DFT results

surface-hydroxylated m-HfO2(-111) (2.3 OH_t and 2.3 OH_br per nm²), Cl atom (bonded to Si, and to Hf of the surface; Cl-Si 2.14 Å, Cl-surface Hf 2.99 Å) of intact adsorbed Si(nPr)Cl3, adsorbed at an areal density of 0.76/nm²
functional: r2SCAN ΔSCF on r2SCAN+rVV10 geometries
remark: its lab check passed, but had no case like this; at best metastable, as a reacted form is lower
Cl 2p3/2 XPS peak position on a binding-energy scale zeroed at the adsorbate-free surface's vacuum level and calibrated with one measured line: 204.91 eV

clean Ru(0001), Cl atom (bonded to 3 Ru of the surface) of the adsorbed product of the step MoO2Cl2 → MoO2Cl* + Cl*, adsorbed at an areal density of 0.99/nm²
functional: r2SCAN ΔSCF on r2SCAN+rVV10 geometries
remark: its lab check passed, but had no case like this; the product may have lower forms
Cl 2p3/2 binding energy (referenced to the Fermi level, calibrated to one measured line): 198.79 eV